{"compound": "Si0.5Ge0.5(100)-(2×1), with one H on each dimer atom", "system": "etch step (*Ge)(*Si)Ge(OH)2 + H2O(g) + H2O(g) → (*Ge)Ge(OH)3 + *SiH + H2O(g) (H2O breaking the Ge-Si back bond, with a second H2O as the proton's relay; once the site has reacted with 1 H2O), at the Ge that starts bonded to O at 1.79, O at 1.80, Si at 2.40 and Ge at 2.44 Å, whose 2.40 Å bond breaks, 1.22 nm² cell", "method": "transition-state theory on HSE06-D3(BJ)//r2SCAN+rVV10", "remark": "r2SCAN+rVV10 missed its lab check on barriers; a lower path may exist; one random arrangement of the alloy", "base-10 logarithm of the first-order rate constant in s⁻¹ for reaction of the adsorbed reactant at 25 °C": -26.1, "base-10 logarithm of the first-order rate constant in s⁻¹ for reaction of the adsorbed reactant at 250 °C": -10.0, "base-10 logarithm of the first-order rate constant in s⁻¹ for reaction of the adsorbed reactant at 600 °C": -1.5}
{"compound": "aqueous conversion of [Sn(C2H3O2)2(OH)2(H2O)2] (octahedral, singlet, ligand bound by 2 carboxyl O) to [Sn(C2H3O2)2(OH)2] (octahedral, singlet, ligand bound by 4 carboxyl O)", "system": "balanced by liquid water; ligand, in any protonation state: acetate", "method": "ωB97M-V/SMD//B3LYP-D4 with 12 explicit outer waters and a learned potential's vibrations", "remark": "not checked against measurements; unsure by about 10 kJ/mol", "standard-state Gibbs free energy change (25 °C) [kJ/mol]": 46.0}
{"compound": "subsurface interstitial N under the stepped Mo(321) surface", "system": "the most weakly bound atom of an adsorbed layer of 5.4 N atoms/nm² (3 per cell), with the others left on the surface, most stable site up to 2.15 Å deep", "method": "BEEF-vdW on rescaled rev-vdW-DF2 geometries", "remark": "the same calculation in rev-vdW-DF2 missed its lab check on pure metals", "energy referenced to nitrogen adsorbed on the surface [eV]": 1.30}
{"compound": "Al_4/TiO2(110) (rutile, clean surface)", "system": "best structure from the search, no reaction with the substrate", "method": "r2SCAN+rVV10", "remark": "this method missed its lab check; an atom lies within the surface; the lowest form lies wholly beneath the top layer; the intact adatom is only metastable; depends on the slab's thickness", "energy per atom to break the cluster up completely into isolated adatoms on the surface [eV]": -0.36, "energy to remove one atom from the cluster as an isolated adatom [eV]": -0.63}
{"compound": "Ta(CH3)3Cl2 adsorbed on Si-terminated TaSi2(10-12) precovered with 6.5 CH3 per nm²", "system": "1.53 nm² cell", "method": "RPBE//rev-vdW-DF2", "remark": "the same calculation in rev-vdW-DF2 missed its lab check on clean surfaces; the surface itself rearranges; it binds differently on the clean surface", "ΔΔE_ads vs. clean surface (positive = weaker binding) [eV]": -0.49}
{"compound": "AlN", "system": "defect pair of a Be-for-Al substitution and an Y-for-Al substitution, charge 0, spin 1/2, about C1 symmetry, nucleus: N with 4 Al at 1.85 to 1.90 Å, 2.83 Å from the atom with the most spin", "method": "r2SCAN on HSE06 geometries", "¹⁴N nuclear quadrupole coupling constant [MHz]": -0.25, "Voronoi atomic spin population ρ [electrons]": 0.028}
{"compound": "cyclo[C(CHCH2)CHCHCHCH] adsorbed on Rh(100)", "method": "optB88-vdW//rev-vdW-DF2", "remark": "the same calculation in rev-vdW-DF2 missed its lab check", "E_form using CH4 gas and H2 gas as references [eV]": 4.55}
{"compound": "free-standing (-111) slab of monoclinic (P21/c) HfO2 with 6 cation layers", "system": "2 H2O adsorbed on each surface per 44 Å² cell", "method": "one-shot HSE06 on r2SCAN+rVV10 orbitals and geometries", "remark": "not checked against measurements; sensitive to the arrangement of H", "ionization energy shift with respect to the bare film (referenced to the bulk band edge, average of both faces) [eV]": -0.78}
{"compound": "the reaction cyclo[CCH(O)CHCHCH]* → cyclo[C(O)CCHCHCH]* + H* on Cu(111)", "method": "r2SCAN+rVV10//rev-vdW-DF2", "remark": "the same calculation in rev-vdW-DF2 missed its lab check", "Ea from the adsorbed reactant [eV]": 0.43}
{"compound": "beta-ZrF4 (100)", "system": "ligand transfer F* + SiFCl3 → Cl* + SiF2Cl2, which hands Cl to a top Zr atom (originally bonded to 6 F), 1.54 nm^2 surface supercell", "method": "r2SCAN+rVV10", "remark": "this method missed its lab check on barriers", "energy barrier from the adsorbed state [eV]": 0.91, "transition-state energy relative to the separated reactants [eV]": 0.17, "energy barrier of the back reaction from the adsorbed products [eV]": 0.84, "overall energy barrier, desorption included (largest energy rise from any state to any later state) [eV]": 0.91}
{"compound": "SiHCl3 adsorbed on Si-terminated Mo3Si(110) with 8.9 × 10¹⁴ atoms/cm² of predeposited Si", "system": "cell cross-section 1.35 nm^2", "method": "RPBE//rev-vdW-DF2", "remark": "the same calculation in rev-vdW-DF2 missed its lab check on clean surfaces", "adsorption energy E_ads (negative = bound) [eV]": 0.24}
{"compound": "adsorbed HCl + adsorbed O → adsorbed OH + adsorbed Cl over Ni(111)", "method": "RPBE//rev-vdW-DF2", "remark": "not checked against measurements", "reaction energy at infinite separation of the adsorbed species [eV]": -1.23}
{"compound": "reaction Al(dmap)(CH3)2* → Al(dmap)(CH3)* + CH3* on Al/Cu-terminated θ-CuAl2(101)", "system": "dmap: 1-dimethylamino-2-propoxide", "method": "optB88-vdW//rev-vdW-DF2", "remark": "this method puts whole depositions too far uphill", "reaction energy at infinite separation of the adsorbed species [eV]": -0.29}
{"compound": "substitutional Ti on the Al site at the NiAl(110)/Ru(0001) coincidence interface", "system": "area per solute 0.93 nm², surface cell ratio 8:15, relative rotation 30°, residual Ru strain -0.2% / -2.2%", "method": "PBEsol", "remark": "the same calculation in r2SCAN missed its lab check; an idealized interface, with no sites tried inside the Ru; the conductor would break within itself first", "Rice-Wang embrittlement energy per solute atom, signed negative for embrittlers and positive for cohesion enhancers, solute ending up on the NiAl fracture surface [eV]": 0.17}
{"compound": "amorphous indium zinc oxide with an atomic In:Zn ratio of 1:2", "system": "In atom (bonded to 4 O; to 5 O without the defect; 2.84 Å from the defect) at an O vacancy (charge 0; the missing O was bonded to 1 In and 3 Zn; nearest metals Zn at 1.5 Å, Zn at 1.7 Å, Zn at 1.8 Å, In at 2.8 Å and In at 2.9 Å)", "method": "HSE06 on r2SCAN geometries", "remark": "such values missed their lab check, which had only other elements; a learned potential made the glass; the sign means little, as η is near 1", "QCC C_Q for In-115 [MHz]": -93}
{"compound": "Cl on O's site in amorphous In-Ga-Zn oxide (In:Ga:Zn = 5:1:6)", "system": "at an O site originally bonded to Ga at 1.84 Å, In at 2.06 Å, In at 2.16 Å", "method": "HSE06", "remark": "a learned potential made the glass; not checked against measurements; one site in one model; a lower form exists", "Fermi level, counted upwards from the conduction band minimum, at which the ion takes two electrons and parts into a neutral O vacancy and a distant ion (charge +1) [eV]": 0.07}